Calculated properties

Zn$_{6}$S$_{2}$TeSe$_{3}$ (space group P1), -1.5% uniaxial strain along [001] by MACE-MPA-0 (machine-learned potential) => E$_{strain}$ 1.211 meV atom⁻¹, uniaxial stress (+ tensile, − compressive) -1.093 GPa
α-PbO2-type tin dioxide, +1.6% biaxial strain in the (001) plane by rigid-ion Morse (force field) => E$_{strain}$ 6.964 meV atom⁻¹, average in-plane stress (σ$_{xx}$ + σ$_{yy}$)/2 (tensile > 0) 5.716 GPa
Hf$_{2}$NaN$_{3}$ (space group P$\bar{3}$m1), +0.5% biaxial strain in the (0001) plane by r²SCAN => E$_{strain}$ 0.967 meV atom⁻¹, average in-plane stress (σ$_{xx}$ + σ$_{yy}$)/2 (tensile > 0) 2.440 GPa
ZnCu$_{2}$SiS$_{2}$Te$_{2}$ (space group C2), +0.75% biaxial strain in the (001) plane by r²SCAN => E$_{strain}$ 0.815 meV atom⁻¹, average in-plane stress (σ$_{xx}$ + σ$_{yy}$)/2 (tensile > 0) 0.791 GPa
YPb2 (space group Cmcm), +1.5% biaxial strain in the (100) plane by vdW-DF3-opt2 => E$_{strain}$ 3.360 meV atom⁻¹, average in-plane stress (σ$_{xx}$ + σ$_{yy}$)/2 (tensile > 0) 1.268 GPa
MgCd5S6 (space group Cm), -1.2% biaxial strain in the (010) plane by BEEF-vdW => E$_{strain}$ 2.201 meV atom⁻¹, average in-plane stress (σ$_{xx}$ + σ$_{yy}$)/2 (tensile > 0) -0.966 GPa
MgBaPH (space group P6$_{3}$mc), -3% biaxial strain in the (0001) plane, other dimensions held by PBEsol+D3(BJ)+SOC => E$_{strain}$ 16.92 meV atom⁻¹, average in-plane stress (σ$_{xx}$ + σ$_{yy}$)/2 (tensile > 0) -4.483 GPa
AgNCO (space group Cmcm), +1.6% biaxial strain in the (010) plane by MACE-MPA-0+D3(BJ) (machine-learned potential) => E$_{strain}$ 0.714 meV atom⁻¹, average in-plane stress (σ$_{xx}$ + σ$_{yy}$)/2 (tensile > 0) 0.441 GPa
ZnAsS$_{3}$ (space group C2/m), +1.5% biaxial strain in the (001) plane, other dimensions held by PET-MAD-S 1.6+D3(BJ) (machine-learned potential) => E$_{strain}$ 4.322 meV atom⁻¹, average in-plane stress (σ$_{xx}$ + σ$_{yy}$)/2 (tensile > 0) 2.167 GPa
Cs2NaIrCl6 (space group Fm-3m), +1.6% uniaxial strain along [110], other dimensions held by vdW-DF3-opt2 => E$_{strain}$ 0.875 meV atom⁻¹, uniaxial stress (+ tensile, − compressive) 0.685 GPa
4H-ZnS (space group P63mc), +2.25% shear strain between [1-100] and [11-20] by r²SCAN => E$_{strain}$ 1.077 meV atom⁻¹, stress in shear 0.780 GPa
ordered WS$_{0.75}$Se$_{1.25}$ (space group P3m1), -1.2% biaxial strain in the (0001) plane by PET-OMAD-S+D3(BJ) (machine-learned potential) => E$_{strain}$ 4.654 meV atom⁻¹, average in-plane stress (σ$_{xx}$ + σ$_{yy}$)/2 (tensile > 0) -3.535 GPa
CuBC$_{4}$N$_{4}$ (copper(I) tetracyanoborate) (space group P$\bar{4}$3m), -1.5% uniaxial strain along [001] by GGA-PBEsol => E$_{strain}$ 0.155 meV atom⁻¹, uniaxial stress (+ tensile, − compressive) -0.210 GPa
PtCl3I (space group C2/m), +2.4% equibiaxial strain in (001), other strain components zero by PET-MAD-S 1.6+D3(BJ) (machine-learned potential) (remark: doubtful) => E$_{strain}$ 6.515 meV atom⁻¹, average in-plane stress (σ$_{xx}$ + σ$_{yy}$)/2 (tensile > 0) 1.675 GPa
Ga3AlP4 (space group P-4m2), -1.5% biaxial strain in the (001) plane by r²SCAN => E$_{strain}$ 4.509 meV atom⁻¹, average in-plane stress (σ$_{xx}$ + σ$_{yy}$)/2 (tensile > 0) -2.340 GPa
CdHfN2 (space group R-3m), +0.8% biaxial strain in the (0001) plane by GGA-PBEsol => E$_{strain}$ 2.125 meV atom⁻¹, average in-plane stress (σ$_{xx}$ + σ$_{yy}$)/2 (tensile > 0) 3.379 GPa
Sn$_{3}$TeSe$_{5}$ (space group R3), +1.5% biaxial strain in the (0001) plane by optPBE-vdW => E$_{strain}$ 3.501 meV atom⁻¹, average in-plane stress (σ$_{xx}$ + σ$_{yy}$)/2 (tensile > 0) 1.275 GPa
MgMoN2 (space group P63/mmc), +1.6% uniaxial strain along [11-20], other dimensions held by r²SCAN => E$_{strain}$ 4.108 meV atom⁻¹, uniaxial stress (+ tensile, − compressive) 8.739 GPa
MgCaS$_{2}$ (space group P4/mmm), +1.2% biaxial strain in the (001) plane by PET-MAD-S 1.6 (machine-learned potential) => E$_{strain}$ 2.793 meV atom⁻¹, average in-plane stress (σ$_{xx}$ + σ$_{yy}$)/2 (tensile > 0) 1.757 GPa
beta-lead dioxide (space group P4$_{2}$/mnm), -1.2% biaxial strain in the (100) plane by PET-OMAD-S (machine-learned potential) => E$_{strain}$ 1.497 meV atom⁻¹, average in-plane stress (σ$_{xx}$ + σ$_{yy}$)/2 (tensile > 0) -1.710 GPa
Al$_{3}$VZr$_{2}$ (space group R$\bar{3}$m), -1.2% uniaxial strain along [0001] by PET-OMat-S (machine-learned potential) => E$_{strain}$ 1.324 meV atom⁻¹, uniaxial stress (+ tensile, − compressive) -1.911 GPa
ordered Ba$_{0.5}$Sr$_{0.5}$Ag$_{2}$GeSi (space group Amm2), +3% biaxial strain in the (001) plane by GGA-PBEsol (remark: doubtful) => E$_{strain}$ 12.31 meV atom⁻¹
ordered Cd$_{0.4}$Zn$_{0.6}$S$_{0.4}$Se$_{0.6}$ (space group Imm2), -2.25% uniaxial strain along [010], other dimensions held by GGA-PBEsol => E$_{strain}$ 3.832 meV atom⁻¹, uniaxial stress (+ tensile, − compressive) -2.388 GPa
ordered Cd$_{0.75}$Hg$_{0.25}$SbAs (space group R3m), +1.5% biaxial strain in the (0001) plane by AM05 (remark: doubtful) => E$_{strain}$ 2.489 meV atom⁻¹